Q: What does LDA give for a Li substitutional on Si in tetragonal silicon(IV) sulfide (substitution level 1/8)?
A: The net μ_spin per cell is 1 μ_B and the maximum spin magnetic moment on a single atom is 0.256 μ_B.

Q: What does r2SCAN+D3(BJ)-ATM give for a Sn substitutional on In in a sheet of indium(II) sulfide (InS) (substitution level 1/18) (remark: doubtful)?
A: The net μ_spin per cell is 0.500 μ_B and the maximum spin magnetic moment on a single atom is 0.077 μ_B.